Computed values

## ordered WSe₀.₅Te₁.₅, neutral vacant W site (next to 2 Se, 4 Te and 2 W) in a sheet, 36-atom supercell
DFT (LDA) results
density of states N(E) averaged over approximately E_F ± 0.4 eV: 0.303 states/eV per atom